According to r2SCAN, an H atom (neighbours Zn at 1.79 Å (which has 4 O), In at 2.06 Å (4 O); nearest O at 2.43 and 2.52 Å) with the most spin in its sphere at interstitial H (charge 0; as H on metal; nearest metals Zn at 1.8 Å, In at 2.1 Å, In at 2.7 Å, Ga at 3.2 Å and In at 3.5 Å) in a-InGaZnO4 cooled at a rate of 270 × 10¹² K/s (remark: a learned potential made the glass; the structure isn't a minimum in HSE06; this form is never the stable one in HSE06) has a site-projected s spin magnetisation (PAW sphere) of 0.174 electrons.